Task: estimate the HSE06 on r2SCAN geometries result for an H atom (neighbours Zn at 1.82 Å (which has 3 O), In at 1.90 Å (4 O); nearest O at 2.58 and 2.73 Å) at an O vacancy holding one H (charge +1; as H on metal; the missing O was bonded to 1 In, 1 Ga and 1 Zn; nearest metals Zn at 1.9 Å, In at 2.1 Å, Ga at 2.7 Å, Zn at 3.4 Å and Zn at 3.4 Å) in a-InGaZnO₄ (low density, 5.53 g/cc) (remark: such values missed their lab check, which had only other elements; a learned potential made the glass; includes a lasting rearrangement of the glass).
Answer: ²H quadrupole coupling constant C_Q 0.051 MHz and η_Q 0.24